Q: What does G0W0 from r²SCAN give for CsKSe2 [Pmc21]?
A: The one-shot GW band gap is 3.06 eV.

Q: What does DFT (r2SCAN) give for Co₅GaSb₂ [P6₃mc]?
A: The atomic volume is 15 A^3/atom.